{"formula": "chlorine ad-atom on a single freestanding sheet of 2H-phase WTe2", "xc": "dielectric-dependent range-separated hybrid r2SCAN", "remark": "such values missed their lab check", "donor level (+/0) above Ev [eV]": 0.45, "donor level (+/0) below Ec [eV]": 1.45, "CTL (+1/0) w.r.t. vacuum [eV]": -4.75, "acceptor level (0/-) above Ev [eV]": 0.66, "acceptor level (0/-) below Ec [eV]": 1.24, "CTL (0/-1) w.r.t. vacuum [eV]": -4.54}
{"formula": "ordered AlSb0.5As0.5", "sg": "P-4m2, no. 115", "case": "germanium incorporated on the aluminum sublattice (Ge(Al)), chemically ordered alloy", "xc": "DD-RSH-CAM", "remark": "spin-orbit coupling matters here, and is left out; this method missed its lab check", "donor level (+/0) above Ev [eV]": 1.34, "donor level (+/0) below Ec [eV]": 0.08}
{"formula": "zinc-blende cadmium sulphide", "case": "tellurium incorporated on the sulfur sublattice (Te(S))", "xc": "HSE06", "remark": "a charge may not be stable", "transition level (2+/0) above Ev [eV]": 0.04, "transition level (2+/0) below Ec [eV]": 2.07}
{"formula": "cubic yttria", "sg": "Ia-3, no. 206", "case": "nitrogen incorporated on the oxygen sublattice (N(O)), net magnetization 0 μB (q = +1), 1 μB (q = 0)", "xc": "HSE06", "remark": "one charge is never the lowest (negative U); the spin is unsure", "donor level (+/0) above Ev [eV]": 1.49, "donor level (+/0) below Ec [eV]": 4.17}
{"formula": "diamond-cubic Ge", "sg": "Fd-3m", "case": "Sb on Ge's site next to a vacancy of Ge, in its lowest form at each charge", "xc": "HSE06", "remark": "the spin is unsure", "acceptor level (0/-) above Ev [eV]": 0.18, "pressure coefficient of ε(0/-1) − EV [meV/GPa]": 3, "pressure coefficient of the (0/-1) transition level relative to the conduction band, as depth below the CBM [meV/GPa]": 48}
{"formula": "ordered Ga0.25Al0.75P", "sg": "P-43m, no. 215", "case": "antimony incorporated on the aluminum sublattice (Sb(Al)), chemically ordered alloy", "xc": "HSE06", "double donor level (2+/+) above Ev [eV]": 1.28, "double donor level (2+/+) below Ec [eV]": 1.02, "donor level (+/0) above Ev [eV]": 1.70, "donor level (+/0) below Ec [eV]": 0.61}
{"formula": "diamond cubic silicon", "sg": "Fd-3m, no. 227", "case": "sulfur–sulfur defect pair (S(Si)–S(Si)), net magnetization 1 μB (q = +1), 0 μB (q = 0)", "xc": "HISS", "remark": "depends on the cell's size; this method missed its lab check", "donor level (+/0) above Ev [eV]": 1.32, "donor level (+/0) below Ec [eV]": 0.10}
{"formula": "quartz-type germania", "case": "oxygen vacancy defect (Vac(O)), total magnetic moment 1 μB for q = +1 and 0 μB for q = 0, metastable configuration at q = 0", "xc": "r2SCAN", "remark": "one charge is never the lowest (negative U); this method missed its lab check", "donor level (+/0) above Ev [eV]": 2.69, "donor level (+/0) below Ec [eV]": 1.53}
{"formula": "CuAu-ordered Ga0.5Al0.5As", "sg": "P-4m2, no. 115", "case": "niobium incorporated on the aluminum sublattice (Nb(Al)), chemically ordered alloy", "xc": "DD-RSH-CAM", "remark": "less sure for a partly filled d or f shell; a charge may not be stable", "double donor level (2+/+) above Ev [eV]": 0.04, "double donor level (2+/+) below Ec [eV]": 1.97}
{"formula": "monoclinic hafnia", "sg": "P21/c, no. 14", "case": "hydrogen–oxygen defect pair (H(i)–O(i)), total magnetic moment 1 μB for q = -2 and 0 μB for q = -3, metastable configuration at q = -2", "xc": "DD-r2SCAN", "remark": "one charge is never the lowest (negative U); the pair isn't bound at some charges", "triple acceptor level (2-/3-) above Ev [eV]": 3.32, "triple acceptor level (2-/3-) below Ec [eV]": 3.26}
{"formula": "4H-silicon carbide", "sg": "P63mc, no. 186", "case": "silicon–oxygen defect pair (Si(C)–O(i)), at a cubic (k) C lattice site, total spin moment 1 μB in the +3 charge state and 0 μB in the +2 charge state", "xc": "HISS", "remark": "one charge is never the lowest (negative U); this method missed its lab check", "triple donor level (3+/2+) above Ev [eV]": 0.25, "triple donor level (3+/2+) below Ec [eV]": 3.43}
{"formula": "cristobalite-like germanium diselenide", "sg": "I-42d, no. 122", "case": "iodine incorporated on the selenium sublattice (I(Se))", "xc": "HSE06", "remark": "the host's gap may be too narrow; this method missed its lab check", "transition level (+/-) above Ev [eV]": 1.47, "transition level (+/-) below Ec [eV]": 0.97}
{"formula": "ordered In0.25Al0.75As", "sg": "P-43m, no. 215", "case": "tungsten incorporated on the aluminum sublattice (W(Al)), chemically ordered alloy", "xc": "HSE06", "remark": "spin-orbit coupling matters here, and is left out; less sure for a partly filled d or f shell; a charge may not be stable", "double donor level (2+/+) above Ev [eV]": 0.02, "double donor level (2+/+) below Ec [eV]": 2.13}
{"formula": "wurtzite ZnO", "sg": "P63mc", "case": "Ag on Zn's site next to a vacancy of Zn, net spin 1 μB at charge 0 and 0 μB at charge -1", "xc": "HSE06", "acceptor level (0/-) above Ev [eV]": 0.73, "acceptor level (0/-) below Ec [eV]": 1.82}
{"formula": "w-aluminum nitride", "case": "sulfur–vacancy defect pair (S(N)–Vac(Al)), total magnetic moment 2 μB for q = 0 and 1 μB for q = -1, metastable configuration at q = -1", "xc": "HSE06", "acceptor level (0/-) above Ev [eV]": 2.04, "acceptor level (0/-) below Ec [eV]": 3.55}
{"formula": "tetragonal perovskite PTO", "case": "gold incorporated on the titanium sublattice (Au(Ti))", "xc": "r2SCAN with HSE06 band edges", "remark": "spin-orbit coupling matters here, and is left out; less sure for a partly filled d or f shell; a charge may not be stable; the host's gap is unsure", "donor level (+/0) above Ev [eV]": 0.34, "donor level (+/0) below Ec [eV]": 2.72, "acceptor level (0/-) above Ev [eV]": 0.43, "acceptor level (0/-) below Ec [eV]": 2.62}
{"formula": "hafnon (hafnium silicate)", "case": "fluorine–nitrogen defect pair (F(O)–N(O)), lowest formation energy configuration for each q", "xc": "DD-r2SCAN", "remark": "the pair may not be bound; its two charges lie on unlike sites or axes; not checked against measurements", "double donor level (2+/+) above Ev [eV]": 1.49, "pressure coefficient of ε(+2/+1) − EV [meV/GPa]": 3, "pressure coefficient of the (+2/+1) transition level relative to the conduction band, as depth below the CBM [meV/GPa]": 21}
{"formula": "cubic boron arsenide", "case": "beryllium–vacancy defect pair (Be(B)–Vac(B)), lowest formation energy configuration for each q", "xc": "r2SCAN", "remark": "the spin is unsure; the pair may not be bound; not checked against measurements", "double acceptor level (-/2-) above Ev [eV]": 0.85, "pressure coefficient of ε(-1/-2) − EV [meV/GPa]": -3, "pressure coefficient of the (-1/-2) transition level relative to the conduction band, as depth below the CBM [meV/GPa]": -4}
{"formula": "ZB gallium arsenide", "case": "rhenium incorporated on the gallium sublattice (Re(Ga)), lowest formation energy configuration for each q", "xc": "HSE06", "donor level (+/0) above Ev [eV]": 0.29, "pressure coefficient of ε(+1/0) − EV [meV/GPa]": -16, "pressure coefficient of the (+1/0) transition level relative to the conduction band, as depth below the CBM [meV/GPa]": 133}
{"formula": "beta-gallium(III) oxide", "sg": "C2/m, no. 12", "case": "hydrogen–oxygen defect pair (H(i)–O(i)), total magnetic moment 1 μB for q = 0 and 0 μB for q = -1, metastable configuration at q = 0", "xc": "HISS", "remark": "one charge is never the lowest (negative U); this method missed its lab check", "acceptor level (0/-) above Ev [eV]": 2.26, "acceptor level (0/-) below Ec [eV]": 3.13}
{"formula": "wurtzite gallium nitride", "case": "beryllium–fluorine defect pair (Be(Ga)–F(N)), net magnetization 1 μB (q = 0), 0 μB (q = -1)", "xc": "DD-r2SCAN", "remark": "one charge is never the lowest (negative U)", "acceptor level (0/-) above Ev [eV]": 2.94, "acceptor level (0/-) below Ec [eV]": 0.75}
{"formula": "zirconium silicate", "sg": "I41/amd, no. 141", "case": "nickel at an interstitial site (Ni(i))", "xc": "G₀W₀@r2SCAN + r2SCAN relaxation energies", "remark": "a lower state may be missing; less sure for a partly filled d or f shell; the carriers may be the host's own; a charge may not be stable; the host's gap may be too narrow; not converged with the cell's size; not checked against measurements", "transition level (0/2-) above Ev [eV]": 6.26}
{"formula": "ordered AlSb0.75As0.25", "sg": "P-43m, no. 215", "case": "barium incorporated on the aluminum sublattice (Ba(Al)), chemically ordered alloy", "xc": "G₀W₀@r2SCAN + r2SCAN+rVV10 relaxation energies", "remark": "not converged with the cell's size; spin-orbit coupling matters here, and is left out; not checked against measurements", "donor level (+/0) above Ev [eV]": 0.22}
{"formula": "rhombohedral bismuth telluride", "sg": "R-3m, no. 166", "case": "palladium incorporated on the bismuth sublattice (Pd(Bi))", "xc": "r2SCAN+rVV10 with HSE06 band edges", "remark": "spin-orbit coupling matters here, and is left out; less sure for a partly filled d or f shell; a charge may not be stable; this method missed its lab check", "transition level (-/3-) above Ev [eV]": 0.69, "transition level (-/3-) below Ec [eV]": 0.16}